Simulation summary

formula & symmetry & system & theory & remark & result \\
\hline
ordered AgGaS$_{1.5}$Te$_{0.5}$ & C2 & - & PET-OMat-S (machine-learned potential) & - & polycrystalline shear modulus in the Voigt-Reuss-Hill approximation 14.50 GPa; Young's modulus E in the Hill approximation 39.78 GPa; Poisson's ratio ν$_{H}$ in the Hill approximation 0.371; v$_{L}$ (polycrystal) 3.782 km s⁻¹; polycrystalline transverse sound velocity 1.711 km s⁻¹; Debye temperature Θ$_{D}$ from the average sound velocity 198.4 K \\
Zr$_{3}$PtS$_{4}$Se$_{2}$Te$_{2}$ & P1 & - & r²SCAN+D3(BJ) & - & formation energy -1.27 eV/atom \\
ordered Sr$_{0.5}$Ca$_{0.5}$AuGa & P$\bar{3}$m1 & -1.5% uniaxial strain parallel to [1$\bar{1}$00] & SevenNet-0 (machine-learned potential) & without LO-TO splitting & highest phonon wavenumber at q = 0 (without LO–TO splitting) 179 cm-1 \\
BeZn2CdS4 & P-42m & on the lattice of BeZn2CdSe4 & GW (G₀W₀@r²SCAN) & - & calculated band gap 2.98 eV \\
BaTiP2O8 & P-3m1 & - & GGA-PBEsol & - & lowest optical-branch frequency at the BZ center (negative for an imaginary mode) -78.69 cm-1; mean electronic dielectric constant ε$_{∞}$ 3.734; direction-averaged n(0) 1.932; double refraction (n$_{e}$ − n$_{o}$) -0.083 \\
ordered Cd$_{0.5}$Mg$_{0.5}$O & P4/mmm & - & SevenNet-l3i5 (machine-learned potential) & - & lowest optical-branch frequency at the BZ center (negative for an imaginary mode) 129.2 cm-1 \\
In$_{2}$SnTeO$_{8}$ & Cmmm & 6 GPa & MACE-MPA-0+D3(BJ) (machine-learned potential) & - & lowest optical-branch frequency at the BZ center (negative for an imaginary mode) 27.77 cm-1 \\
SnTiS$_{2}$Se$_{2}$ & C2 & - & GGA-PBEsol & - & Ti-site bond length averaged over the 4 nearest neighbours 2.343 Å \\
Ge$_{13}$C & I$\bar{4}$m2 & (001)-plane biaxial strain: +2% & r²SCAN & - & average volume per atom 21.6 A^3/atom \\
MgSnPBi & I212121 & - & PET-OMAD-S (machine-learned potential) & - & bulk modulus 41 GPa \\
Ta4ZrNbW2Co4 & Amm2 & +1.5% biaxial strain in the (001) plane, other dimensions held & PET-OMAD-S (machine-learned potential) & - & lowest optical-branch frequency at the BZ center (negative for an imaginary mode) 76.55 cm-1 \\
Cd5SSeTe3 & R3m & +0.8% uniaxial strain along [0001] & PET-OMAD-S (machine-learned potential) & without LO-TO splitting & highest phonon wavenumber at q = 0 (without LO–TO splitting) 266 cm-1 \\
V$_{3}$Ag$_{4}$ & P6/mmm & - & HISS & - & average volume per atom 15.4 A^3/atom \\
RbC2O2 & C2/m & on the lattice of CsC2O2 & r²SCAN & - & calculated band gap 3.14 eV \\
RbCdYBr$_{5}$Cl & P1 & uniaxially strained by +2% along [001], zero transverse strain & DD-PBE0 & - & calculated minimum direct energy gap 6.201 eV \\
BaSrHfNbO$_{6}$ & F$\bar{4}$3m & - & SCAN & - & formation energy -3.38 eV/atom \\
CaAuAg & Imma & - & r²SCAN & - & average volume per atom 21.5 A^3/atom \\
SnSeTe & P$\bar{3}$m1 & - & MGGAC & - & density of electronic states g(E) within roughly 0.2 eV on either side of the Fermi level 0.409 states/eV per atom \\
Cd$_{3}$BeSeTe$_{3}$ & Pmm2 & - & r²SCAN-L & - & conduction-band effective mass 0.12 m_e \\
FeB$_{2}$O$_{4}$ & C2/c & - & SCAN & not the ground state; doubtful: it includes the strain energy of another functional's geometry & formation energy -2.26 eV/atom \\
V6Cu3Ag & Amm2 & - & r²SCAN & - & formation energy 0.08 eV/atom \\
TiV$_{3}$ & P4/mmm & - & vdW-DF3-opt1 & - & lowest optical-branch frequency at the BZ center (negative for an imaginary mode) 63.13 cm-1 \\
Cd4ZnS4Se & R3m & - & GGA-PBEsol & - & calculated minimum direct energy gap 1.014 eV \\
Zr$_{2}$CuSn & P4/mmm & - & HSE & - & Debye temperature Θ$_{D}$ from the average sound velocity 281.4 K \\
ordered Ge$_{0.5}$Si$_{2.5}$C & Pmm2 & +1.2% uniaxial strain parallel to [100] & GFN1-xTB (tight binding) & - & average volume per atom 16.2 A^3/atom \\
famatinite-type In$_{0.75}$Ga$_{0.25}$As & - & - & r²SCAN & - & polycrystalline shear modulus in the Voigt-Reuss-Hill approximation 32.51 GPa; Young's modulus E in the Hill approximation 82.73 GPa; elastic tensor component C$_{11}$ 89.56 GPa; elastic tensor component C$_{12}$ 46.03 GPa; elastic tensor component C$_{13}$ 46.27 GPa \\
Mg$_{3}$Te$_{2}$S & Cc & (001)-plane biaxial strain: -1.5% & GGA-PBEsol & without LO-TO splitting & highest phonon wavenumber at q = 0 (without LO–TO splitting) 326 cm-1 \\
Fe$_{3}$Si$_{4}$ & I4/mmm & - & PET-OMat-S (machine-learned potential) & - & formation energy -0.33 eV/atom \\
NbSi & Pnma & - & MACE-MPA-0 (machine-learned potential) & - & average volume per atom 15.3 A^3/atom \\
ordered AlP$_{0.625}$Sb$_{0.375}$ & Pm & - & HSE & - & calculated band gap 1.06 eV \\
NaAl$_{2}$BiO$_{6}$ & R3 & - & WC & doubtful & hole conductivity effective mass (directional harmonic mean) 2.936 m_e \\
ordered Cd$_{0.625}$Hg$_{0.125}$Zn$_{0.25}$Te & P3m1 & - & PET-OMAD-S (machine-learned potential) & without LO-TO splitting & highest phonon wavenumber at q = 0 (without LO–TO splitting) 182 cm-1 \\